{"formula": "Bi2Cl2STe", "sg": "No. 156", "case": "+2% [0001] uniaxial strain", "xc": "HSE06+D3", "calculated bandgap energy [eV]": 1.64}
{"formula": "PTeTi", "sg": "No. 71", "xc": "PBEsol", "remark": "without LO-TO splitting", "highest optical phonon frequency at Γ [cm⁻¹]": 338}
{"formula": "Cu2TeCl6", "sg": "R-3", "xc": "HSE06+D3", "lowest optical phonon frequency at Γ (imaginary shown as negative) [cm⁻¹]": 53.82}
{"formula": "GeIrV6", "sg": "No. 200", "xc": "HSE06", "average DOS within approximately ±0.2 eV of the Fermi level [states/eV per atom]": 0.632, "Hill shear modulus [GPa]": 109.1, "Young's modulus (Voigt–Reuss–Hill average) [GPa]": 283.9, "C11 [GPa]": 436.8, "C12 [GPa]": 137.9, "C44 [GPa]": 88.26}